Calculated properties

r2SCAN predicts that orthorhombic NiGe (Pnma) (-1.5% uniaxial strain along [010]) has a longest center-to-vertex distance in the Ni coordination polyhedron of 2.821 Å and an average transverse strain of 0.638 %.
r2SCAN predicts that La2Ir2Ni (Immm) ((001) in-plane biaxial strain of +3%) has a longest center-to-vertex distance in the Ni coordination polyhedron of 2.611 Å and a lattice strain perpendicular to the (001) planes of -2.530 %.